Computed values

Calculations on the Os–Ir pair (neutral atoms, isolated) (lowest electronic state found, the interaction energy over the bare nuclei's repulsion) with scalar-relativistic r²SCAN (remark: not checked against measurements) yield a screening function at an interatomic distance of 0.45 Å of 0.0410, a screening function at an interatomic distance of 0.5 Å of 0.0319, a screening function at an interatomic distance of 0.6 Å of 0.0194, a screening function at an interatomic distance of 0.7 Å of 0.0124, a screening function at an interatomic distance of 0.8 Å of 0.00812 and a screening function at an interatomic distance of 0.9 Å of 0.00535.